First-principles data

Formula & System & Method & Remark & Result \\
\hline
the aqueous equilibrium [PtCl(H2O)3]⁺ ⇌ [PtCl(OH)(H2O)2] + H⁺ & - & ωB97M-V/SMD//B3LYP-D4 with no outer waters and a literature proton hydration energy & this method missed its lab check; the method's mean absolute error on like measurements is 4.1 log units & pKa at 25 °C -0.6; standard Gibbs energy of reaction at 25 °C -3.5 kJ/mol \\
the aqueous equilibrium C4H8NO4⁺ ⇌ C4H7NO4 + H⁺ & ligand, in any protonation state: L-aspartate & r2SCAN-D4/SMD//B3LYP-D4 with 12 explicit outer waters & the method's mean absolute error on like measurements is 2.0 log units & pKa at 25 °C 2.0 \\